rutile RhO2, neutral B at an interstitial site, 24-atom cell
functional: AM05
DOS near EF (about ±0.4 eV): 0.488 states/eV per atom

rock-salt HfC (Fm-3m), W substituting for Hf, 6.25% W
functional: DFT-PBEsol
DOS near EF (about ±0.4 eV): 0.188 states/eV per atom